Calculated properties

Ca2Cu3AuGe4 (#115) / r2SCAN / shear modulus G: 28.7 GPa / modulus of elasticity: 77.7 GPa / Poisson's ratio: 0.35 / density: 7.00 g/cm3 / bulk modulus B: 86.0 GPa / universal anisotropy index A^U: 0.13
Ca4BiNTe (#63) / r²SCAN+rVV10 / shear modulus G: 33.1 GPa / modulus of elasticity: 81.3 GPa / Poisson's ratio: 0.23 / density: 4.63 g/cm3 / bulk modulus B: 49.8 GPa / universal anisotropy index A^U: 0.41
Sc4GaPSe2 (#10) / r2SCAN / shear modulus G: 51.8 GPa / modulus of elasticity: 129 GPa / Poisson's ratio: 0.24 / density: 4.50 g/cm3 / bulk modulus B: 83.3 GPa / universal anisotropy index A^U: 0.62
C6H22N4OS3Sn (P-1) / r²SCAN+rVV10 / shear modulus G: 7.8 GPa / modulus of elasticity: 20.5 GPa / Poisson's ratio: 0.32 / density: 1.80 g/cm3 / bulk modulus B: 18.7 GPa / universal anisotropy index A^U: 0.47
Y2CuGa3 (#25) / r2SCAN / shear modulus G: 55.2 GPa / modulus of elasticity: 135 GPa / Poisson's ratio: 0.23 / density: 6.30 g/cm3 / bulk modulus B: 78.6 GPa / universal anisotropy index A^U: 0.93
MgZrRuSn (F-43m) / r2SCAN / shear modulus G: 50.2 GPa / modulus of elasticity: 134 GPa / Poisson's ratio: 0.34 / density: 7.82 g/cm3 / bulk modulus B: 137 GPa / universal anisotropy index A^U: 2.5
FeSi-type PdGa / r2SCAN / shear modulus G: 56.5 GPa / modulus of elasticity: 150 GPa / Poisson's ratio: 0.33 / density: 9.92 g/cm3 / bulk modulus B: 148 GPa / universal anisotropy index A^U: 0.01
Yb4OCl6 (#186) / r2SCAN / shear modulus G: 17.3 GPa / modulus of elasticity: 46.2 GPa / Poisson's ratio: 0.34 / density: 6.32 g/cm3 / bulk modulus B: 46.7 GPa / universal anisotropy index A^U: 0.13
MnIrSi (P-62m) / r2SCAN / shear modulus G: 95.6 GPa / modulus of elasticity: 248 GPa / Poisson's ratio: 0.29 / density: 10.9 g/cm3 / bulk modulus B: 198 GPa / universal anisotropy index A^U: 0.11
Sr2Co2P2N (#12) / r2SCAN / shear modulus G: 50.3 GPa / modulus of elasticity: 124 GPa / Poisson's ratio: 0.23 / density: 5.03 g/cm3 / bulk modulus B: 74.8 GPa / universal anisotropy index A^U: 0.58
LaYInAl (#99) / r2SCAN / shear modulus G: 27.9 GPa / modulus of elasticity: 72.0 GPa / Poisson's ratio: 0.29 / density: 5.66 g/cm3 / bulk modulus B: 56.9 GPa / universal anisotropy index A^U: 3.3
Sr2Cu3AgGe4 (#115) / r2SCAN / shear modulus G: 36.4 GPa / modulus of elasticity: 94.2 GPa / Poisson's ratio: 0.30 / density: 6.62 g/cm3 / bulk modulus B: 76.6 GPa / universal anisotropy index A^U: 0.15